Computed values

When ZnS (P3m1) is calculated with r²SCAN (remark: signs depend on the cell's orientation), the e15 is -0.09 C/m², the e22 is 0.00 C/m², the e31 is -0.11 C/m² and the e33 is 0.16 C/m².

We ran r²SCAN+rVV10 and r²SCAN on Cd3ZnTe4 (P-43m) (remark: signs depend on the cell's orientation) and found that its e14 is 0.06 C/m².

We ran r²SCAN+U and HSE06 on Mg2FeNbO6 (R3) (remark: signs depend on the cell's orientation) and found that its e11 is -0.06 C/m², its e14 is 0.22 C/m², its e15 is 1.50 C/m², its e22 is 0.64 C/m², its e31 is 0.40 C/m² and its e33 is 1.37 C/m².

We ran r²SCAN+rVV10 and r²SCAN on BaCaAuBi (F-43m) (remark: signs depend on the cell's orientation) and found that its e14 is 0.34 C/m².

We ran r²SCAN+rVV10 and r²SCAN on InTe (P-6m2) (remark: signs depend on the cell's orientation) and found that its e22 is 0.01 C/m².

We ran r²SCAN+rVV10 and r²SCAN on Zn2TeSe (R3m) (remark: signs depend on the cell's orientation) and found that its e15 is 0.02 C/m², its e22 is 0.05 C/m², its e31 is 0.05 C/m² and its e33 is 0.01 C/m².

We ran r²SCAN+U and HSE06 on Mn(SO2)2(AsF6)2 (Fdd2) (remark: signs depend on the cell's orientation) and found that its e15 is -0.17 C/m², its e24 is -0.12 C/m², its e31 is -0.16 C/m², its e32 is -0.22 C/m² and its e33 is -0.29 C/m².

When TiTaO4 (I4_1md) is calculated with PBEsol+U (remark: signs depend on the cell's orientation), the e15 is -0.31 C/m², the e31 is -0.02 C/m² and the e33 is -0.34 C/m².

We ran r²SCAN+rVV10 and r²SCAN on Ga2Te2Se (Cc) (remark: signs depend on the cell's orientation) and found that its e11 is 0.17 C/m², its e12 is 0.03 C/m², its e13 is -0.01 C/m², its e15 is 0.10 C/m², its e24 is 0.10 C/m² and its e26 is 0.07 C/m².

We ran r²SCAN+rVV10 and r²SCAN on ordered Ba2SiTe2.5Se1.5 (P1) (remark: signs depend on the cell's orientation) and found that its e31 is 0.00 C/m², its e32 is -0.01 C/m², its e33 is -0.05 C/m², its e34 is 0.00 C/m², its e35 is 0.05 C/m² and its e36 is 0.01 C/m².

We ran r²SCAN on InPS4 (I-4) (remark: signs depend on the cell's orientation) and found that its e14 is -0.03 C/m², its e15 is -0.03 C/m², its e31 is -0.22 C/m² and its e36 is -0.22 C/m².

When BaCoO2 (P3121) is calculated with r²SCAN+U and HSE06 (remark: signs depend on the cell's orientation), the e11 is 0.55 C/m² and the e14 is 0.12 C/m².

We ran r²SCAN+rVV10 and r²SCAN on YBiSe3 (R3m) (remark: signs depend on the cell's orientation) and found that its e15 is 0.27 C/m², its e22 is 0.61 C/m², its e31 is 0.42 C/m² and its e33 is 0.61 C/m².

When Na2PdSe2 (Cmc2_1) is calculated with r²SCAN (remark: signs depend on the cell's orientation), the e15 is -0.11 C/m², the e24 is -0.07 C/m², the e31 is 0.02 C/m², the e32 is 0.08 C/m² and the e33 is -0.02 C/m².

We ran r²SCAN on ordered Mg0.5Zn0.5S (Pmn2_1) (remark: signs depend on the cell's orientation) and found that its e15 is 0.15 C/m², its e24 is 0.16 C/m², its e31 is 0.18 C/m², its e32 is 0.22 C/m² and its e33 is -0.43 C/m².

We ran r²SCAN+rVV10 and r²SCAN on PtSeS (P3m1) (remark: signs depend on the cell's orientation) and found that its e15 is -0.24 C/m², its e22 is 0.06 C/m², its e31 is -0.13 C/m² and its e33 is -0.48 C/m².

When WOCl4 (I4) is calculated with r²SCAN+rVV10 and r²SCAN (remark: signs depend on the cell's orientation), the e14 is -0.01 C/m², the e15 is 0.03 C/m², the e31 is 0.01 C/m² and the e33 is 1.53 C/m².

We ran r²SCAN on CuZn3InS5 (P1) (remark: signs depend on the cell's orientation) and found that its e31 is 0.00 C/m², its e32 is 0.00 C/m², its e33 is -0.01 C/m², its e34 is 0.00 C/m², its e35 is -0.12 C/m² and its e36 is 0.00 C/m².

When PdSeS (P2_12_12_1) is calculated with r²SCAN+rVV10 and r²SCAN (remark: signs depend on the cell's orientation), the e14 is 0.00 C/m², the e25 is -0.01 C/m² and the e36 is -0.03 C/m².

We ran r²SCAN on BiTiNbO6 (P1) (remark: signs depend on the cell's orientation) and found that its e11 is 0.00 C/m², its e12 is -0.35 C/m², its e13 is -0.02 C/m², its e14 is 0.09 C/m², its e15 is -0.29 C/m² and its e16 is 0.33 C/m².

When CoGaCr4S8 (F-43m) is calculated with r²SCAN and PBEsol+U (remark: signs depend on the cell's orientation), the e14 is -0.20 C/m².

When Ba5(BO3)3(CN) (C222_1) is calculated with r²SCAN (remark: signs depend on the cell's orientation), the e14 is 0.07 C/m², the e25 is 0.30 C/m² and the e36 is -0.09 C/m².

We ran r²SCAN+rVV10 and r²SCAN on LaPdBi (F-43m) (remark: signs depend on the cell's orientation) and found that its e14 is 0.18 C/m².

We ran r²SCAN on hexagonal K2SiF6 (P63mc) (remark: signs depend on the cell's orientation) and found that its e15 is 0.01 C/m², its e31 is 0.08 C/m² and its e33 is 0.01 C/m².